Relaxed structures from a DFT study of amorphous Ru72Ta18N10; melt-quenched

They can include metastable forms, forms that only their symmetry keeps from distorting, and reference structures, such as a clean host or a free molecule. Many lattices were held, and may come from another functional. Learned potentials proposed many of the starting structures, and made any amorphous part.

A cell of the glass (14 N, 101 Ru and 25 Ta atoms), relaxed in PBEsol with its volume free:
140
Lattice="12.4284 0 0 0 12.4284 0 0 0 12.4284" pbc="T T T"
Ru 10.683 1.419 0.032
Ta 7.788 2.096 0.045
Ru 9.258 7.148 0.139
Ru 0.478 2.386 0.209
Ru 5.329 3.004 0.237
Ru 5.025 9.677 0.257
Ru 12.402 9.83 0.513
Ru 2.352 9.44 0.631
Ru 5.844 7.031 0.741
Ru 9.691 10.188 0.873
Ru 7.202 11.141 0.857
Ru 11.502 7.496 1.201
Ru 3.34 11.743 1.182
Ru 11.426 4.55 1.277
Ru 7.013 4.513 1.369
Ru 4.503 5.119 1.597
Ru 9.209 0.287 1.713
Ru 11.692 11.959 1.668
Ru 2.136 3.679 1.755
Ru 9.331 3.016 1.889
Ru 1.199 6.205 1.907
Ru 1.619 0.971 2.038
Ru 3.296 7.41 2.009
Ru 4.145 1.766 2.204
Ru 9.289 5.611 2.197
Ru 6.345 8.999 2.323
Ru 6.806 1.857 2.357
Ta 8.96 8.233 2.458
Ru 5.534 11.855 2.633
Ta 11.735 2.178 2.712
Ru 3.742 9.75 2.777
Ru 11.623 9.356 2.926
Ru 6.913 6.459 2.996
Ta 1.312 10.72 2.968
Ta 8.016 10.906 3.399
Ru 5.283 3.688 3.585
Ru 11.386 6.662 3.603
N 7.037 0.35 3.74
Ru 7.865 4.085 3.736
Ru 0.523 4.569 3.72
Ru 3.112 5.309 3.721
Ru 10.432 11.437 3.866
Ta 2.433 2.565 3.992
Ru 10.473 4.224 3.988
Ru 3.268 12.288 4.006
Ta 8.876 1.411 4.06
Ru 4.889 7.619 4.109
Ta 1.202 7.855 4.058
N 11.006 1.06 4.346
Ru 0.519 0.326 4.41
N 2.39 9.611 4.46
N 3.11 7.037 4.73
Ru 7.472 8.476 4.711
Ta 5.436 1.169 4.766
Ru 9.158 6.35 4.788
Ru 10.006 8.911 4.82
Ta 5.278 10.195 4.767
N 7.162 10.5 5.226
Ru 12.098 2.68 5.429
Ta 6.548 5.868 5.55
Ru 1.77 10.936 5.845
Ru 6.881 3.224 5.886
Ru 4.212 3.475 5.901
Ru 1.596 4.306 5.911
Ru 9.512 3.05 6.026
Ru 11.69 10.562 6
Ru 4.046 5.984 6.147
Ru 11.326 5.038 6.249
Ru 11.541 7.594 6.236
N 1.032 7.829 6.164
Ta 3.063 8.557 6.22
Ta 10.734 0.466 6.334
Ta 2.503 1.03 6.365
Ta 8.68 10.531 6.442
N 6.175 0.347 6.55
Ru 8.136 0.868 6.585
N 4.625 9.787 6.65
Ru 4.36 11.84 6.679
Ru 5.756 8.06 6.758
Ru 8.529 5.106 6.969
Ru 8.627 7.791 6.95
N 3.372 2.488 7.488
Ru 1.668 6.515 7.544
Ru 0.79 9.117 7.723
Ta 5.316 1.82 7.795
N 1.429 4.531 7.818
Ru 5.932 4.491 7.939
N 1.361 0.484 8
Ru 1.106 2.556 8.195
Ta 10.814 2.929 8.202
Ru 6.714 11.78 8.212
N 11.083 0.836 8.332
Ru 7.887 2.777 8.261
Ru 10.54 6.511 8.313
Ta 10.535 9.139 8.338
Ta 3.399 4.236 8.514
Ru 4.239 6.835 8.528
Ru 2.477 11 8.483
Ru 7.611 9.455 8.588
Ta 12.341 11.568 8.573
N 8.603 6.112 8.656
Ru 6.798 6.875 8.654
Ta 4.884 9.772 8.699
Ta 9.23 0.04 8.973
Ru 12.342 4.874 9.012
N 10.487 10.93 9.424
Ru 0.181 7.503 9.503
Ru 2.793 8.559 9.623
Ru 4.601 12.387 9.635
Ru 9.325 4.654 9.702
Ru 2.219 0.767 9.822
Ru 6.846 1.051 10.113
Ru 2.218 5.991 10.146
Ru 8.839 7.546 10.127
Ru 11.961 1.394 10.177
Ru 4.451 2.517 10.326
Ru 9.313 2.212 10.422
Ru 5.043 5.402 10.41
Ru 0.837 9.94 10.416
Ru 1.662 3.236 10.53
Ru 7.004 3.714 10.497
Ru 9.039 10.055 10.542
Ru 5.548 8.116 10.592
Ru 6.478 10.794 10.762
Ru 11.052 6.157 10.996
Ru 3.245 10.773 11.003
Ru 11.354 3.652 11.142
Ru 11.004 8.674 11.266
Ru 11.145 11.444 11.315
Ru 7.235 6.04 11.375
Ru 8.657 12.261 11.627
Ru 3.375 4.422 11.876
Ru 0.901 7.603 11.874
Ta 3.553 7.202 11.975
Ta 1.159 12.239 11.967
Ru 0.865 5.019 12.093
Ru 9.146 4.51 12.193
Ta 5.304 0.286 12.323
Ru 2.967 1.822 12.347
Ru 7.461 8.865 12.311

A cell of the glass (14 N, 101 Ru and 25 Ta atoms), relaxed in PBEsol with its volume free:
140
Lattice="12.419 0 0 0 12.419 0 0 0 12.419" pbc="T T T"
Ru 7.607 1.999 0.214
Ru 2.75 6.801 0.169
Ru 7.99 11.663 0.202
Ru 4.816 1.157 0.355
Ru 4.505 8.574 0.427
Ru 1.833 9.079 0.401
N 12.369 11.405 0.356
Ta 3.155 11.308 0.598
Ru 3.864 3.594 0.825
Ta 9.743 7.987 0.903
Ru 6.364 4.063 1.126
Ru 6.929 9.001 1.061
Ru 8.845 4.495 1.248
Ru 0.08 2.787 1.284
Ru 1.894 4.919 1.611
Ta 11.492 5.354 1.743
Ru 0.697 0.191 1.779
Ta 12.012 9.891 1.791
Ta 10.06 0.856 1.856
Ru 7.019 6.439 1.903
Ru 0.559 7.344 1.932
Ru 9.201 10.393 2.014
Ru 4.464 5.976 2.073
Ru 4.898 10.266 2.245
Ta 6.914 0.149 2.315
Ru 2.314 2.159 2.477
Ru 3.021 8.178 2.464
Ru 5.295 2.305 2.595
Ru 3.97 0.187 2.708
Ru 2.135 10.561 2.792
Ru 7.824 2.668 2.896
N 10.659 11.493 2.859
Ru 8.208 8.327 3.05
Ru 10.358 3.332 3.06
Ru 9.276 6.002 3.173
Ru 5.561 8.05 3.216
N 8.579 0.771 3.311
Ru 10.691 8.243 3.407
Ru 3.562 4.09 3.499
Ru 12.25 1.639 3.632
Ru 0.523 4.136 3.574
Ru 6.151 4.55 3.608
N 5.543 11.739 3.675
Ta 2.176 6.237 4.03
Ru 0.852 8.752 4.045
Ru 6.984 10.307 4.118
Ru 12.237 11.277 4.091
Ru 1.974 0.242 4.265
Ru 11.998 6.415 4.468
Ta 9.467 11.06 4.628
Ru 3.992 10.83 4.664
Ru 4.015 1.835 4.769
N 10.674 2.025 4.763
Ru 4.735 6.273 4.826
Ru 7.302 6.627 4.761
Ru 8.405 4.308 5.054
Ru 1.745 2.679 5.204
Ru 3.28 8.406 5.193
Ta 8.762 1.395 5.318
N 7.659 11.866 5.406
Ru 6.311 2.819 5.493
Ru 8.831 8.778 5.509
Ta 11.105 3.921 5.56
Ru 9.777 6.412 5.631
Ta 5.666 0.1 5.712
Ru 5.774 8.589 5.67
Ru 11.414 9.126 5.724
N 0.793 11.917 5.814
Ru 3.887 4.088 6.046
Ru 1.312 4.991 6.189
Ru 1.737 10.198 6.194
N 10.138 12.26 6.24
Ta 11.835 0.994 6.268
Ta 0.999 7.574 6.554
Ta 2.41 0.478 6.808
Ru 6.107 5.29 6.816
N 7.643 2.076 6.913
Ta 7.266 10.514 6.961
Ru 3.65 6.47 7.083
Ru 4.304 10.3 7.093
Ru 7.451 7.441 7.231
Ru 11.586 5.783 7.338
Ru 4.631 2.07 7.373
Ru 9.918 10.433 7.409
Ru 9.434 2.967 7.567
Ru 2.282 3.09 7.656
Ru 10.06 7.951 7.667
N 0.872 1.478 7.814
Ru 12.119 3.213 7.824
Ta 8.762 5.331 7.779
Ru 9.47 0.474 8.026
Ru 6.927 0.558 8.122
Ru 2.672 8.516 8.202
Ta 6.712 3.301 8.331
Ru 5.351 8.229 8.296
Ru 0.003 9.357 8.288
Ru 4.427 12.382 8.489
Ru 4.343 4.391 8.724
Ru 2.334 10.964 8.728
Ru 1.707 5.791 8.828
N 1.201 3.936 9.047
Ru 8.093 9.063 9.001
N 0.473 11.236 9.032
Ru 5.949 10.541 9.327
Ru 6.48 5.947 9.435
Ru 10.524 4.54 9.531
Ta 11.041 11.762 9.545
Ru 10.906 1.927 9.621
Ta 11.764 6.95 9.572
Ru 1.097 0.798 9.731
Ru 3.876 6.823 9.785
Ru 3.172 2.363 9.915
Ru 9.067 6.87 9.874
Ru 8.37 11.442 9.879
Ru 8.426 2.23 9.985
Ru 10.412 9.225 9.997
Ru 1.553 8.012 10.435
Ta 3.67 9.555 10.552
Ta 6.432 0.601 10.672
Ru 6.031 8.3 10.727
N 4.65 1.509 10.777
Ru 3.337 12.3 10.775
Ta 0.535 3.261 10.856
Ru 5.598 3.395 11
Ta 8 4.466 11.015
Ru 3.072 4.63 11.009
Ta 0.762 10.653 11.052
Ru 8.318 9.388 11.499
Ru 9.583 0.709 11.612
Ru 0.647 5.781 11.725
Ru 10.367 5.873 11.789
Ru 12.015 0.744 11.904
Ru 10.241 3.115 11.914
Ta 5.209 5.914 11.939
Ru 7.7 6.856 12.026
Ru 11.866 8.27 11.95
Ru 10.501 10.745 12.065
Ru 5.654 10.823 12.055
Ru 2.148 1.685 12.322
N 11.863 4.244 12.393

A cell of the glass (14 N, 101 Ru and 25 Ta atoms), relaxed in PBEsol with its volume free:
140
Lattice="12.4175 0 0 0 12.4175 0 0 0 12.4175" pbc="T T T"
Ru 11.75 9.923 0.027
Ru 11.875 0.631 0.056
Ru 11.811 3.115 0.394
Ru 3.377 4.991 0.419
Ru 5.949 9.933 0.431
Ru 3.62 11.564 0.417
Ru 11.789 7.457 0.517
Ru 8.654 9.424 0.723
Ru 0.798 5.325 0.901
Ru 4.302 2.335 0.992
Ru 7.87 5.068 1.048
Ru 1.155 11.67 0.994
Ru 9.74 1.33 1.107
Ru 2.088 7.421 1.108
Ru 10.494 5.213 1.325
Ru 5.717 0.023 1.405
Ru 6.903 7.597 1.443
Ru 1.84 3.072 1.506
Ru 8.064 11.799 1.464
Ru 7.232 2.005 1.901
Ru 4.467 6.812 1.925
Ru 3.698 9.358 1.878
Ru 1.021 9.417 1.987
Ru 10.882 11.598 1.983
Ta 5.602 4.264 2.227
Ru 2.54 0.865 2.327
Ru 9.312 7.361 2.433
Ru 11.049 9.16 2.634
Ta 12.055 1.466 2.75
Ru 6.418 9.951 2.763
N 7.524 3.805 2.936
Ru 12.178 4.093 2.903
Ru 3.163 4.749 2.936
N 6.106 6.226 2.893
Ta 9.532 3.31 2.994
Ta 12.413 6.836 3.003
Ru 4.282 11.509 3.232
Ru 4.913 1.612 3.449
Ta 8.848 10.116 3.431
Ru 9.27 0.574 3.486
Ru 0.838 11.688 3.501
Ru 2.643 7.517 3.657
Ta 7.821 5.673 3.934
Ru 1.622 2.842 4.112
Ru 10.395 5.66 4.136
Ru 2.524 10.009 4.134
Ta 6.741 12.279 4.132
Ru 4.882 9.147 4.394
Ru 7.335 8.122 4.492
Ru 7.231 2.441 4.555
Ru 1.442 5.321 4.614
Ta 4.848 6.498 4.63
Ru 0.306 8.924 4.557
Ru 11.146 11.092 4.779
Ru 2.776 0.649 4.902
Ta 4.095 3.459 5.048
Ru 10.228 8.458 5.013
Ru 10.067 1.846 5.309
Ru 0.134 1.001 5.406
Ru 11.825 3.737 5.387
N 2.885 6.496 5.603
Ru 8.759 11.342 5.631
Ru 9.015 4.08 5.753
Ru 4.04 11.108 5.787
N 5.45 4.868 5.855
Ru 12.026 6.72 5.924
Ru 5.147 1.085 6.093
Ru 1.236 11.17 6.165
Ru 9.311 6.572 6.343
Ta 2.758 8.449 6.283
Ru 6.905 6.058 6.488
Ru 6.33 10.767 6.551
Ru 5.602 8.226 6.701
Ta 8.224 9.003 6.708
N 11.743 10.824 6.713
Ta 7.778 0.905 6.76
Ta 1.79 2.426 6.832
Ru 6.564 3.475 6.885
N 3.231 3.908 6.94
Ru 10.611 0.145 7.106
Ru 0.086 8.917 7.075
N 0.378 3.888 7.237
Ta 1.668 5.562 7.196
Ru 4.245 5.781 7.265
Ru 3.103 0.092 7.62
Ta 10.925 4.946 7.617
N 6.158 1.702 7.848
Ru 9.239 2.522 7.764
Ru 11.68 2.342 7.875
Ru 4.146 9.92 8.078
Ru 8.395 4.882 8.238
Ru 10.341 8.156 8.186
Ru 0.617 0.27 8.32
Ta 4.386 2.777 8.26
Ru 8.531 11.2 8.288
Ru 1.687 10.307 8.515
Ru 7.847 7.333 8.731
Ru 11.242 10.641 8.692
Ta 5.732 12.165 8.691
Ru 12.333 6.77 8.761
Ru 2.239 7.784 8.754
Ru 6.587 9.609 8.934
Ta 5.002 7.452 9.186
N 4.015 0.889 9.346
Ru 0.492 4.187 9.321
Ru 5.707 4.777 9.34
Ru 2.333 2.092 9.587
Ta 7.317 2.5 9.576
Ta 10.133 0.821 9.749
Ru 2.97 5.246 9.724
Ru 9.964 6.296 9.786
N 9.749 11.244 9.928
Ru 10.247 3.613 9.963
Ru 0.204 8.974 10.116
Ta 2.86 11.783 10.238
N 6.754 0.546 10.293
N 6.549 6.511 10.274
N 3.246 7.104 10.318
Ta 9.384 9.259 10.314
Ru 12.346 1.858 10.387
Ru 0.406 11.531 10.641
Ru 7.867 4.953 10.717
Ru 4.747 10.128 10.665
Ru 4.281 3.478 10.993
Ru 7.279 11.033 10.982
Ru 1.375 6.909 11.133
Ru 6.987 8.264 11.226
Ru 11.728 5.346 11.333
Ta 5.007 0.975 11.362
Ru 1.645 3.703 11.433
Ru 7.795 1.082 11.898
Ta 4.108 7.962 12.026
Ru 1.929 9.648 11.967
Ru 9.754 11.643 11.974
Ru 2.093 1.247 12.103
Ru 5.752 5.809 12.053
N 10.258 8.653 12.09
Ru 6.523 3.262 12.205
Ru 9.295 3.432 12.243
Ta 9.166 6.889 12.195
